Calculated properties

tetragonal zircon VBiO4; GLLB-SC; computed widest gap near the Fermi level 3.958 eV; computed gap between filled and empty levels 3.958 eV
WTa2S5Se [Cm], free-standing 2D crystal, 2 layers; rVV10; cleavage energy 0.5 J/m2
Zn3Ni7 [C2/m]; r²SCAN; density of states within about 0.2 eV of the Fermi level 0.673 states/eV per atom; spin polarisation near the Fermi level -48.21 %; largest spin moment on one atom 0.531 μB
Ir8Mo [I4/mmm], (100) face, 12.2 Å film; SG4 (remark: doubtful: it includes the strain energy of another functional's geometry); surface energy 3.5 J/m2
Ni6SiS2 [I4mm]; r²SCAN; lattice constant a 3.483 Å; lattice constant c 17.71 Å
HfSeTe [Cm], free-standing 2D crystal, 2 layers; r2SCAN+D3(BJ); ionization potential 4.9 eV
chalcopyrite MgGeP2, Cu_Mg center, 1 in 10; HSE (remark: doubtful: a missing or small moment may come from starting with too little spin, or none); computed widest gap near the Fermi level 1.623 eV; computed gap between filled and empty levels 0.000 eV [measured: undoped MgGeP2 (sphalerite, F-43m): band gap 2.0 eV]
TlCNS [Pbcm], (010) face, 13.3 Å film; HSE; computed smallest direct gap 3.151 eV
Rh7Ru5 [P2/m], Ni_Rh center (next to 5 Rh and 7 Ru), 1 in 14; PET-OMat-S (machine-learned potential); substitution energy 0.3 eV
NiMg2O3 [P-3m1]; MS-PBEl; magnetic moment 0.3 μB/atom
Cu4Si2Se5S [Cm]; GGA-PBEsol; electron effective mass 0.11 m_e
WGe2 [I4/mmm], Pd substituting for W, 1 in 9; r²SCAN; density of states within about 0.4 eV of the Fermi level 0.237 states/eV per atom
Mo4SSe5Te2 [P3m1], Va_Mo[0] center (site 4 of 4), 36-atom cell, from the pure elements; MACE-MPA-0+D3(BJ) (machine-learned potential); formation energy 2.9 eV
Ga2In3AsSb4 [P1], Si_In center (next to 1 As and 3 Sb), 1 in 9; HSE (remark: doubtful: it includes the strain energy of another functional's geometry); substitution energy 1.6 eV
AuSnBi2 [Pmmn], (100) surface, 5.9 Å film; PBEsol+D3(BJ) (remark: doubtful: it includes the strain energy of another functional's geometry); surface energy 0.8 J/m2
Ag2AuPt [Pmm2]; GGA-PBEsol; bulk modulus 168 GPa